Calculated properties

Formula & Symmetry & Case & Method & Result \\
\hline
BaHfSe$_3$ & Cmcm, No. 63 & (001) surface, 7.8 Å thick film & r2SCAN & calculated smallest direct gap 1.558 eV \\
HfTe & P4/nmm & - & r2SCAN+rVV10 & bulk modulus 54 GPa \\